Simulation summary

| compound | symmetry | case | method | remark | result |
|---|---|---|---|---|---|
| ZnAgAu2Zr2Mg2 | P-4m2 | - | rVV10 | - | mean atomic volume 19.1 Å³/atom |
| InGaBAlP4 | Pm | - | PBEsol | without LO-TO splitting | highest phonon wavenumber at q = 0 (without LO–TO splitting) 625 cm^-1 |
| In2AuPd5 | I4/mmm | - | r2SCAN+SOC | - | mean atomic volume 16.3 Å³/atom |
| Ga3In3NPSb4 | Pmm2 | - | SOGGA | - | mean atomic volume 25.8 Å³/atom |
| ordered Mo0.5W1.5Ta | Amm2 | - | r2SCAN | - | formation energy -0.12 eV per atom |
| SnIn2ZnAs4 | I-42m | - | rSCAN | doubtful: it includes the strain energy of another functional's geometry | formation energy -0.32 eV per atom |
| ordered BeS0.5Te0.5 | I-42d | - | GAM | - | static dielectric constant 8.8 |
| Zn3SbI3 | Pm | - | r2SCAN+D3(BJ)-ATM | - | static dielectric constant 9.1 |
| Rb3At2IBr3Cl3 | Cm | - | r2SCAN | without LO-TO splitting | highest phonon wavenumber at q = 0 (without LO–TO splitting) 232 cm^-1 |
| ordered K0.5Na0.5CaFBr2 | Amm2 | - | HSE06 | - | calculated E_gap 5.76 eV |
| SnCdPb2Te4 | P4mm | - | HSE06 | - | DOS near E_F (about ±0.2 eV) 0.042 states/eV per atom |
| ZnCdMg4O6 | P-3m1 | uniaxially strained by -0.8% along [0001] | PBEsol | doubtful: the result may have an error that comes from the set-up or the analysis | directionally averaged lattice thermal conductivity κ_L at 300 K 8.724 W/(m·K); lattice thermal conductivity κ_L along c at 300 K 5.164 W/(m·K); directionally averaged lattice thermal conductivity at 300 K without isotope scattering 8.984 W/(m·K) |
| Al2YSc2N5 | R3m | biaxially strained by +1.5% in the (0001) plane | r2SCAN | - | calculated minimum direct band gap 1.654 eV |
| RuCr4 | I4/m | +2% biaxial (001) strain at constant perpendicular cell length | rVV10 | - | DOS near E_F (about ±0.2 eV) 1.244 states/eV per atom |
| In2Ga2As3Sb | P3m1 | - | PBEsol | - | mean atomic volume 26.9 Å³/atom |
| LiCa4P3N6 | Im-3m | - | HSE06 | - | DOS near E_F (about ±0.4 eV) 0.226 states/eV per atom; polycrystalline shear modulus in the Voigt-Reuss-Hill approximation 37.33 GPa; Young's modulus (Voigt–Reuss–Hill average) 93.85 GPa; single-crystal elastic constant C11 114.8 GPa; single-crystal elastic constant C12 39.26 GPa; single-crystal elastic constant C44 37.05 GPa |